A neutral Sb-on-Pd antisite (4-fold site) in LaPd2Sb2 [P4/nmm] (30-atom cell) was studied in PBEsol, where its N(E) within ~0.4 eV of EF equals 0.387 states/eV per atom.